{"compound": "atomic Si adsorbed on Co/Si-terminated CoSi(100) precovered with 7.7 O per nm²", "system": "1.17 nm² cell", "method": "optB88-vdW//rev-vdW-DF2", "remark": "the same calculation in rev-vdW-DF2 missed its lab check on clean surfaces; the layer rearranges into a lower form than its reference; the layer has a lower arrangement that the search missed", "E_f (vs. SiH₄(g), H₂(g)) [eV]": -0.08, "adsorption energy relative to that on the clean surface (positive = destabilized) [eV]": 0.08}
{"compound": "Zr-for-Mo substitution in a freestanding 2H-phase MoSe₂ monolayer", "method": "r2SCAN+rVV10", "remark": "not checked against measurements", "formation energy of the neutral defect relative to bulk hcp Zr and bulk bcc Mo [eV]": -0.76}
{"compound": "the reaction SiHOC(CH3)(CHC(CH3)(O))* → acac* + SiH* on Ru(10-11)", "system": "acac: acetylacetonate", "method": "optB88-vdW//rev-vdW-DF2", "remark": "the same calculation in rev-vdW-DF2 missed its lab check", "transition-state energy relative to the adsorbed reactant [eV]": 0.39}
{"compound": "an extra Ti atom in amorphous Ta50N32O18", "system": "relaxed from the largest voids, mean over sites", "method": "r2SCAN", "remark": "this method missed its lab check; a learned potential made the glass; single hops understate the barrier to diffusion", "Em of the easiest single hop [eV]": 1.24, "solution energy at the saddle point of the lowest-barrier hop, relative to bulk Ti [eV]": 0.04}